DFT results

At the r²SCAN level, a Ga atom (bonded to 4 O; 3.87 Å from the defect) at an O vacancy (charge +2; the missing O was bonded to 3 Ga; nearest metals Ga at 2.2 Å, Ga at 2.4 Å, Ga at 2.5 Å, Ga at 2.5 Å and Ga at 2.8 Å) in amorphous Ga-Zn oxide (Ga:Zn = 5:1) (remark: not checked against measurements; a learned potential made the glass; includes a lasting rearrangement of the glass; without the cell's charged background, about 0.2 eV higher per unit of positive charge; with the core hole its sign may differ) shows a Ga 1s XPS binding energy shift (initial-state approximation) referenced to the mean of all Ga sites in the defect-free film of -0.17 eV and a Ga 1s BE shift (initial state only, same atom, defective minus pristine) of -0.02 eV.

At the r²SCAN level, a Ga atom (neighbours O at 1.89, 1.92, 1.93 and 2.17 Å; H at 1.59 Å; nearest metal Ga at 2.93 Å; 1.59 Å from the defect) at an O vacancy holding one H (charge -1; as H on metal; the missing O was bonded to 3 Ga; nearest metals Ga at 1.4 Å, Ga at 1.5 Å, Ga at 2.6 Å, Ga at 2.8 Å and Ga at 3.4 Å) in amorphous-phase Ga₂O₃ (remark: not checked against measurements; a learned potential made the glass; the structure isn't a minimum in HSE06; metals trap two of the electrons; without the cell's charged background, about 0.2 eV higher per unit of positive charge; with the core hole its sign may differ) shows a Ga 1s XPS binding energy shift (initial-state approximation) referenced to the mean of all Ga sites in the defect-free film of -0.01 eV and a Ga 1s BE shift (initial state only, same atom, defective minus pristine) of -0.53 eV.